{"compound": "tetragonal strontium manganese ruthenium oxide (Sr2MnRuO6)", "space_group": "No. 87", "method": "hybrid DFT (HSE06)", "largest absolute integrated magnetization in any Mn atomic sphere [μB]": 3.24, "largest absolute integrated magnetization in any Ru atomic sphere [μB]": 1.63, "largest absolute integrated magnetization in any O atomic sphere [μB]": 0.17}
{"compound": "monoclinic mercury manganese tin chloride (HgMn2SnCl8)", "space_group": "No. 10", "method": "hybrid DFT (HSE06)", "largest absolute integrated magnetization in any Mn atomic sphere [μB]": 4.51}
{"compound": "monoclinic NbTe3O9", "space_group": "No. 9", "method": "hybrid DFT (HSE06)", "largest absolute integrated magnetization in any O atomic sphere [μB]": 0.21}
{"compound": "monoclinic Sn3MnBr6Cl2", "space_group": "No. 12", "method": "hybrid DFT (HSE06)", "largest absolute integrated magnetization in any Mn atomic sphere [μB]": 4.56}
{"compound": "rhombohedral TlSnS2O8", "space_group": "No. 148", "method": "hybrid DFT (HSE06)", "largest absolute integrated magnetization in any Sn atomic sphere [μB]": 0.24}
{"compound": "rhombohedral sodium vanadium bromide (NaV3Br8)", "space_group": "No. 166", "method": "hybrid DFT (HSE06)", "largest absolute integrated magnetization in any V atomic sphere [μB]": 2.55}
{"compound": "monoclinic K2Rb3TeO6", "space_group": "No. 12", "method": "hybrid DFT (HSE06)", "largest absolute integrated magnetization in any O atomic sphere [μB]": 0.25}
{"compound": "rhombohedral cadmium vanadium chloride (Cd3VCl8)", "space_group": "No. 166", "method": "hybrid DFT (HSE06)", "largest absolute integrated magnetization in any V atomic sphere [μB]": 2.52}
{"compound": "double perovskite TaFeCa2O6", "method": "hybrid DFT (HSE06)", "largest absolute integrated magnetization in any Fe atomic sphere [μB]": 4.07}
{"compound": "VBr2", "space_group": "R-3m", "method": "hybrid DFT (HSE06)", "largest absolute integrated magnetization in any V atomic sphere [μB]": 2.58}
{"compound": "trigonal potassium neptunium vanadium chloride (KNpVCl6)", "space_group": "No. 163", "method": "hybrid DFT (HSE06)", "largest absolute integrated magnetization in any Np atomic sphere [μB]": 3.70, "largest absolute integrated magnetization in any V atomic sphere [μB]": 2.50}
{"compound": "orthorhombic sodium lithium vanadium chloride (Na4LiVCl8)", "space_group": "No. 65", "method": "hybrid DFT (HSE06)", "largest absolute integrated magnetization in any V atomic sphere [μB]": 1.77}
{"compound": "tetragonal ZnTiY2As2O2", "space_group": "No. 115", "method": "hybrid DFT (HSE06)", "largest absolute integrated magnetization in any Ti atomic sphere [μB]": 0.89}
{"compound": "Li2YUF8", "space_group": "I-4", "method": "hybrid DFT (HSE06)", "largest absolute integrated magnetization in any U atomic sphere [μB]": 2.53}
{"compound": "trigonal thallium zinc vanadium fluoride (Tl3Zn2VF9)", "space_group": "No. 164", "method": "hybrid DFT (HSE06)", "largest absolute integrated magnetization in any V atomic sphere [μB]": 2.30}
{"compound": "orthorhombic cesium nickel arsenide (Cs5NiAs2)", "space_group": "No. 63", "method": "hybrid DFT (HSE06)", "largest absolute integrated magnetization in any Ni atomic sphere [μB]": 0.93}